Task: estimate the r2SCAN meta-GGA result for trigonal AlGeO3 (11-24) in P-31m, #162.
Answer: specific surface energy 1.60 J/m2